DFT results

1. ordered Ge<sub>0.5</sub>Si<sub>0.5</sub>O<sub>2</sub> [Pmmm, #47]: DFT (PBEsol) (remark: without LO-TO splitting) highest zone-center phonon frequency 893 cm-1
2. CsY<sub>2</sub>TlTe<sub>4</sub> [P-6m2, #187], -1.2% biaxial strain in the (0001) plane: DFT (PBEsol) volume 34.6 Å³/atom
3. SnSeO [P3<sub>1</sub>, #144], +1% biaxial strain in the (0001) plane, other dimensions held: DFT (PBEsol) hole mass (harmonic mean over directions) 1.367 m_e, energy relative to the unstrained cell 0.381 meV/atom, mean in-plane stress, positive in tension 0.401 GPa
4. NaAgTa<sub>2</sub>N<sub>4</sub> [C2, #5], C2 order: DFT (PBEsol) (remark: doubtful: it relaxed to a cell whose proportions differ from the given one's by over 8%) volume 14.9 Å³/atom
5. CaVCrB<sub>6</sub> [Imm2, #44], -0.8% biaxial strain in the (001) plane: HSE12s volume 9.1 Å³/atom
6. ruthenium tetroxide (RuO<sub>4</sub>) [C2/c, #15], at 1.5 GPa: rev-vdW-DF2 volume 14.0 Å³/atom
7. BaMgAuSi<sub>2</sub> [I-4m2, #119]: DFT (PBEsol) computed band gap 0.00 eV
8. ZrCo<sub>5</sub> [Cmmm, #65]: DFT-LDA (remark: doubtful: it includes the strain energy of another functional's geometry) formation energy -0.13 eV/atom
9. Pd8AgAu [P2/m]: PET-OMat-S (machine-learned potential) volume 15.8 Å³/atom
10. In<sub>6</sub>Ag<sub>2</sub>Ga [P-3m1, #164]: DFT (PBEsol) volume 23.3 Å³/atom
11. Cu<sub>5</sub>Sn [Cmmm, #65], at 8 GPa: DFT (r2SCAN) lattice constant a 3.767 Å, lattice constant b 10.64 Å, lattice constant c 3.747 Å, density 9.647 g/cm³, mean distance to the nearest neighbour 2.525 Å, shortest distance from Sn to its first shell of neighbours 2.632 Å
12. YSc<sub>2</sub>InC [P4/mmm, #123]: DFT (PBEsol) elastic constant C33 217.7 GPa, elastic constant C44 68.81 GPa, Poisson's ratio (Hill average) 0.182, longitudinal speed of sound in a polycrystal 6.279 km/s, transverse speed of sound in a polycrystal 3.913 km/s, elastic Debye temperature 473.9 K
13. TaV<sub>3</sub>O<sub>8</sub> [R-3, #148]: rev-vdW-DF2 formation energy -2.52 eV/atom
14. copper(I) cyanide (CuCN) [P6mm, #183], +2.4% biaxial strain in the (11-20) plane, other dimensions held: SCAN+rVV10 (remark: doubtful) mean electron effective mass 0.33 m_e
15. ordered Mg<sub>3</sub>PdAl<sub>0.5</sub>Ga<sub>0.5</sub> [Pmm2, #25], +0.5% uniaxial strain along [010]: DFT (PBEsol) volume 19.0 Å³/atom
16. Ba3MnSb2O6 [P-3m1]: HLE17 density of states within about 0.4 eV of the Fermi level 0.225 states/eV per atom, spin polarisation near the Fermi level 13.41 %, largest spin moment on one atom 4.553 μB
17. ordered Ba<sub>0.5</sub>Sr<sub>0.5</sub>Co<sub>2</sub>P<sub>4</sub> [P4/mmm, #123], +3% biaxial strain in the (001) plane: optB86b-vdW volume 17.6 Å³/atom
18. Mn<sub>4</sub>CoNi<sub>15</sub> [P4/mmm, #123]: DFT (PBEsol) formation energy -0.07 eV/atom
19. Mn<sub>3</sub>Bi [Cmcm, #63]: PBEsol+DMFT computed band gap 0.00 eV
20. Pb<sub>2</sub>MnNSb [P4/mmm, #123]: DFT (PBEsol) (remark: not the ground state) volume 22.1 Å³/atom
21. Hg<sub>2</sub>SnS<sub>2</sub>Te [P3m1, #156]: WC density of states within about 0.2 eV of the Fermi level 0.267 states/eV per atom
22. ZrSn<sub>2</sub>O<sub>6</sub> [P-31m, #162]: evGW0@PBEsol computed band gap 5.05 eV
23. LaAgO [P4/nmm, #129]: HSEsol computed band gap 0.00 eV
24. BaAlBr<sub>6</sub> [Fm-3m, #225]: DFT-LDA formation energy -1.46 eV/atom